Computed values

formula & system & method & remark & smallest principal component of the static permittivity tensor & intermediate principal static dielectric constant & largest principal zero-frequency dielectric constant \\
\hline
anatase cell of 8 TiO$_{2}$ units with 1 Bi and 1 Ta occupying Ti positions & most stable of the configurations tested, unstressed P1 structure, axes as in ideal anatase with a ≤ b, single-domain constant-strain values at 0 K & GGA-PBEsol & the same calculation in r2SCAN+rVV10 missed its lab check; the cell is polar, so this may be a frozen ferroelectric's response & 25.9 & 50.5 & 57.5 \\